Formula; Symmetry; Theory; ΔE_f [eV per atom]
Ba3BrIn2O5; P4/mmm; r2SCAN+rVV10; -2.35